DFT results

- (0001)-oriented α-quartz germanium dioxide surface, 7.6 Å slab: DFT-PBE electron affinity 5.4 eV
- MgZnO2 (P3m1), (11-20) surface, 4.9 Å film: DFT-PBEsol electron affinity 3.5 eV
- SnGeS2Se2 (Pm, no. 6), sheet, 2-layer slab: LDA+SOC (remark: doubtful) electron affinity 6.2 eV
- Sb2SSeTe (R3m, no. 160), sheet, 3-layer slab: r2SCAN+rVV10 (remark: doubtful) electron affinity 5.4 eV
- Mo3S4Se2, sheet: DFT (LDA) (remark: doubtful) electron affinity 4.4 eV
- (11-20)-oriented Al2NP surface (R3m, no. 160), 6.9 Å slab: DFT-PBEsol electron affinity 3.9 eV
- Sn2GeSe6 (P-31m, no. 162), sheet, 2-layer slab: rev-vdW-DF2 electron affinity 5.8 eV
- lithium gallium selenide (LiGaSe2), (11-20) film, ~8 Å thick, indexed on the ordered crystal's axes, outermost Se replaced by S: DFT-PBE electron affinity 4.4 eV